Computed values

With RPBE//r²SCAN+rVV10, we obtain for the reaction Si3H8(g) + H* → SiH3* + Si2H6(g) (exchange with a surface group; the molecule's Si atom gives one of its own H atoms to the leaving group, and takes the surface's) at a surface Si atom on H-passivated Si(110) (1.25 nm² cell) (remark: not checked against measurements) an energy barrier measured from the adsorbed state of 1.70 eV, a ΔE$_{TS}$ with reactants at infinite separation as reference of 1.92 eV, a reverse barrier height with respect to the products in their adsorbed state of 1.67 eV and an energetic span of the reaction path, desorption included (largest rise from any state to a later one) of 1.92 eV.
With r²SCAN+rVV10, we obtain for a C atom (in C4F5; bonded to 2 F and 2 C) of reacted hexafluorobutadiene (split into C5H3F5 (with CH3 from the slab, with no bond to the surface) and F (on Si)) on amorphous SiO2 with 4.1 Si-CH3 per nm² (coverage 0.69 per nm²) (remark: one small patch, and a learned potential made the glass; other products may be lower) a C–F bond length of 1.36 Å, a minimum C–C bond length of 1.43 Å, a C-C bond length (max) of 1.48 Å and a vertical position with respect to the top non-H surface atom prior to adsorption of -0.4 Å.